Calculated properties

r²SCAN predicts that YAg6In6 (Immm, No. 71) has a lightness (L*) of 86, an a* of -1, a b* value of 0.00 and a CIELAB chroma C* of 1.

r2SCAN+U predicts that aeschynite-type YCrWO6 has a net magnetic moment μ of 0.0 μ_B/atom.

r2SCAN+U gives CuFe3(PO4)4 (Pm, No. 6) a G of 45.7 GPa, an E-modulus of 108 GPa, a transverse contraction ratio of 0.18, a calculated density of 3.61 g/cm^3, a bulk modulus of 55.3 GPa and a universal anisotropy index A^U of 1.1.

r2SCAN+rVV10 gives CsMgZnCl5 (C2/c) a me* of 0.44 mₑ.

HSE06 gives Rb3UNp2S6 (C2/m, No. 12) a calculated smallest valence-to-conduction band separation at the same k-point of 0.78 eV.

r²SCAN gives Ni3PdN (Cmmm, No. 65) a nickel 3d density of states at the Fermi energy per eV per nickel atom of 1.07, a palladium 4d density of states at the Fermi energy per eV per palladium atom of 0.76 and a nitrogen 2p density of states at the Fermi energy per eV per nitrogen atom of 0.46.

r²SCAN gives Ca3AlN (Pm-3m, No. 221) an average QTAIM atomic volume of Ca of 15.1 Å³, an average QTAIM atomic volume of Al of 51.2 Å³ and an average QTAIM atomic volume of N of 20.9 Å³.

r²SCAN gives Sr2AgSn2 (C2/m, No. 12) an ε2 at 3 eV excluding the intraband (Drude) term of 12 and an ε2 at 5 eV excluding the intraband (Drude) term of 5.1.